V_OH defect (one H inside an O vacancy) in a-In-Hf-Zn-O with In:Hf:Zn = 3:1:2, Fermi level at the CB minimum, reservoirs ½O₂ and ½H₂ / HISS (remark: a learned potential made the glass; not checked against measurements; some of its traps are shallow in r2SCAN, and may ionise in a larger cell; at some sites another trap is over 1 eV lower) / SD of E_form over sites (charge state -1) 0.91 eV
O_i defect in amorphous Ga-Zn oxide, cation ratio Ga:Zn = 5:1, Fermi level at the conduction band edge, relative to ½O₂ / DD-PBE0 (remark: a learned potential made the glass; not checked against measurements, and a related check on crystals missed) / SD of E_form over sites (charge state 0) 0.25 eV / SD of E_form over sites (charge state -2) 0.39 eV
H_i defect in amorphous In-Mg oxide, cation ratio In:Mg = 5:1, Fermi level at the conduction band edge, relative to ½H₂ / HSE06 (relaxed in HSE06) (remark: a learned potential made the glass; not checked against measurements) / SD of E_form over sites (charge state +1) 0.21 eV / SD over sites of the formation energy E_f in the -1 charge state (non-hydride configurations excluded at -1) 0.31 eV
H_i in a-In-Ga-Sn-O (In:Ga:Sn = 1:1:1), Fermi level at the conduction band edge, relative to ½H₂ / HSE06 (remark: a learned potential made the glass; not checked against measurements) / SD of E_form over sites (charge state +1) 0.27 eV / SD over sites of the formation energy E_f in the -1 charge state (non-hydride configurations excluded at -1) 0.33 eV
Cl_i defect in amorphous Ga-Zn oxide, cation ratio Ga:Zn = 1:2, Fermi level at the conduction band edge, relative to ½Cl₂ / HISS (remark: a learned potential made the glass; not checked against measurements) / SD of E_form over sites (charge state -1) 0.34 eV
oxygen vacancy in amorphous mixed In–Sn oxide, metal ratio In:Sn = 1:1, Fermi level at the conduction band edge, relative to ½O₂ / HISS (remark: a learned potential made the glass; not checked against measurements) / SD of E_form over sites (charge state +2) 0.73 eV
H_i defect in amorphous Ga-Sn oxide, cation ratio Ga:Sn = 1:1, Fermi level at the conduction band edge, relative to ½H₂ / DD-PBE0 (remark: a learned potential made the glass; not checked against measurements; some of its traps are shallow in r2SCAN, and may ionise in a larger cell) / SD of E_form over sites (charge state -1) 0.41 eV
V_O in a-In-Ga-Mg-O (In:Ga:Mg = 1:1:1), Fermi level at the conduction band edge, relative to ½O₂ / r2SCAN (remark: a learned potential made the glass; not checked against measurements) / SD of E_form over sites (charge state +2) 0.57 eV
Cl_i defect in amorphous In-Ga oxide, cation ratio In:Ga = 1:2, Fermi level at the conduction band edge, relative to ½Cl₂ / HSE06 (relaxed in HSE06) (remark: a learned potential made the glass; not checked against measurements) / SD of E_form over sites (charge state -1) 0.13 eV
interstitial H in amorphous In-Y oxide (In:Y = 5:1), Fermi level at the conduction band minimum, against ½H2 / HISS (remark: a learned potential made the glass; not checked against measurements) / SD of E_form over sites (charge state +1) 0.29 eV / SD over sites of the formation energy E_f in the -1 charge state (non-hydride configurations excluded at -1) 0.41 eV
one H sitting in an O vacancy of amorphous In-Sn oxide having In:Sn = 9:1, Fermi level at the CB minimum, reservoirs ½O₂ and ½H₂ / DD-PBE0 (remark: a learned potential made the glass; not checked against measurements; some of its traps are shallow in r2SCAN, and may ionise in a larger cell) / SD of E_form over sites (charge state +1) 0.51 eV
substitutional N on the O site in amorphous Ga-Zn-O (Ga:Zn = 2:1), Fermi level at the CB minimum, reservoirs ½N₂ and ½O₂ / r2SCAN (remark: a learned potential made the glass; not checked against measurements, and a related check on crystals missed) / SD of E_form over sites (charge state +1) 0.34 eV / SD of E_form over sites (charge state -1) 0.32 eV